Q: What does DFT (r2SCAN) give for tetragonal Rh2Co [P4/nmm]?
A: The CIELAB lightness L* is 90, the CIELAB a* (+ red, − green) is 0.00, the yellowness (b*) is 3 and the CIE 1976 a,b chroma is 3.

Task: estimate the DFT (r2SCAN) result for La4MgZn5 [P4/mmm].
Answer: CIELAB lightness L* 86, CIELAB a* (+ red, − green) -1, yellowness (b*) 2 and CIE 1976 a,b chroma 2

Task: estimate the DFT (r2SCAN) result for hexagonal ZnIrSc [P-62m].
Answer: CIELAB lightness L* 73, CIELAB a* (+ red, − green) 5, yellowness (b*) -8 and CIE 1976 a,b chroma 10

Q: What does DFT (r2SCAN) give for orthorhombic Al4ZnSr3 [Pmmn]?
A: The CIELAB lightness L* is 79, the CIELAB a* (+ red, − green) is -1, the yellowness (b*) is 2 and the CIE 1976 a,b chroma is 2.

Q: What does DFT (r2SCAN) give for tetragonal Ni12Ti3Zr [P4/mmm]?
A: The CIELAB lightness L* is 85, the CIELAB a* (+ red, − green) is 3, the yellowness (b*) is -2 and the CIE 1976 a,b chroma is 4.

Q: What does DFT (r2SCAN) give for orthorhombic In2Sr3Ge2 [Immm]?
A: The CIELAB lightness L* is 72, the CIELAB a* (+ red, − green) is -2, the yellowness (b*) is -4 and the CIE 1976 a,b chroma is 4.

Task: estimate the DFT (r2SCAN) result for hexagonal Sn3RhNi2Sc3 [P-62m].
Answer: CIELAB lightness L* 78, CIELAB a* (+ red, − green) -3, yellowness (b*) 5 and CIE 1976 a,b chroma 6

Task: estimate the DFT (r2SCAN) result for orthorhombic Rh5Ge2As [Pbam].
Answer: CIELAB lightness L* 78, CIELAB a* (+ red, − green) -2, yellowness (b*) 3 and CIE 1976 a,b chroma 4

Q: What does DFT (r2SCAN) give for orthorhombic InRuLa2 [Amm2]?
A: The CIELAB lightness L* is 80, the CIELAB a* (+ red, − green) is -2, the yellowness (b*) is 3 and the CIE 1976 a,b chroma is 3.

Task: estimate the DFT (r2SCAN) result for monoclinic La4O2Se3 [C2/m].
Answer: CIELAB lightness L* 42, CIELAB a* (+ red, − green) -3, yellowness (b*) -9 and CIE 1976 a,b chroma 9

Q: What does DFT (r2SCAN) give for rhombohedral Pa3ThO8 [R-3m]?
A: The CIELAB lightness L* is 31, the CIELAB a* (+ red, − green) is 9, the yellowness (b*) is -8 and the CIE 1976 a,b chroma is 12.

Q: What does DFT (r2SCAN) give for orthorhombic AlTaTi [Pnma]?
A: The CIELAB lightness L* is 79, the CIELAB a* (+ red, − green) is -1, the yellowness (b*) is 3 and the CIE 1976 a,b chroma is 3.

Task: estimate the DFT (r2SCAN) result for tetragonal Co2DyGe2 [I4/mmm].
Answer: CIELAB lightness L* 71, CIELAB a* (+ red, − green) 2, yellowness (b*) 0.00 and CIE 1976 a,b chroma 2

Q: What does r2SCAN+rVV10 give for tetragonal SnBaAs [P4/nmm]?
A: The CIELAB lightness L* is 65, the CIELAB a* (+ red, − green) is 9, the yellowness (b*) is 9 and the CIE 1976 a,b chroma is 13.

Task: estimate the DFT (r2SCAN) result for tetragonal BiIn2Sc5 [I4/mcm].
Answer: CIELAB lightness L* 74, CIELAB a* (+ red, − green) 3, yellowness (b*) 4 and CIE 1976 a,b chroma 5

Q: What does DFT (r2SCAN) give for monoclinic Nb2Sc2C3 [C2/m]?
A: The CIELAB lightness L* is 70, the CIELAB a* (+ red, − green) is 3, the yellowness (b*) is 0.00 and the CIE 1976 a,b chroma is 3.

Q: What does DFT (r2SCAN) give for orthorhombic Al9Ag2Ca3 [Immm]?
A: The CIELAB lightness L* is 83, the CIELAB a* (+ red, − green) is 2, the yellowness (b*) is -2 and the CIE 1976 a,b chroma is 3.

Task: estimate the DFT (r2SCAN) result for tetragonal Sn2TaTi5 [P-4m2].
Answer: CIELAB lightness L* 78, CIELAB a* (+ red, − green) 1, yellowness (b*) 3 and CIE 1976 a,b chroma 3

Task: estimate the DFT (r2SCAN) result for monoclinic Ga2InAg2 [C2/m].
Answer: CIELAB lightness L* 89, CIELAB a* (+ red, − green) -1, yellowness (b*) -3 and CIE 1976 a,b chroma 3

Q: What does DFT (r2SCAN) give for Sr2Ca6Au [Fm-3m]?
A: The CIELAB lightness L* is 87, the CIELAB a* (+ red, − green) is -3, the yellowness (b*) is 8 and the CIE 1976 a,b chroma is 9.

Task: estimate the DFT (r2SCAN) result for YbMn2As2 [P-3m1].
Answer: CIELAB lightness L* 67, CIELAB a* (+ red, − green) -2, yellowness (b*) 0.00 and CIE 1976 a,b chroma 2

Task: estimate the DFT (r2SCAN) result for monoclinic Ag9Pd3Ba [C2/m].
Answer: CIELAB lightness L* 79, CIELAB a* (+ red, − green) 3, yellowness (b*) 6 and CIE 1976 a,b chroma 7

Q: What does DFT (r2SCAN) give for tetragonal Cu3RuZr4 [P4/mmm]?
A: The CIELAB lightness L* is 77, the CIELAB a* (+ red, − green) is 3, the yellowness (b*) is 9 and the CIE 1976 a,b chroma is 9.

Task: estimate the r2SCAN+rVV10 result for monoclinic PdCeTlSe3 [P21/m].
Answer: CIELAB lightness L* 63, CIELAB a* (+ red, − green) 1, yellowness (b*) 3 and CIE 1976 a,b chroma 3